Calculated properties

Crystal; System; Method; Remark; Transition level above valence band of Al0.25Ga0.75N (+2/+1) [eV]
a Ga vacancy near the interface of Si3N4 on the polar faces of Al0.25Ga0.75N; 3.2 Å into the Al0.25Ga0.75N from interface 1, the metal face, (0001), of Al0.25Ga0.75N against Si3N4; HSE06; "one site in one model; a metastable level; the defect moves or rebonds away from this site; includes a wider rearrangement of the stack; a broken-symmetry spin state; this method missed its lab check"; 0.89